- bilayer of H-MoSTe (S-Mo-Te from the bottom) on H-MoSTe (Te-Mo-S from the bottom) in AbA AcA stacking, bottom-up stacking notation, uppercase anions: rev-vdW-DF2 (remark: not checked against measurements; sensitive to the choice of valence shells) energy relative to AbA BaB stacking 73.87 meV per unit cell, interlayer spacing between the facing atomic planes 3.557 Å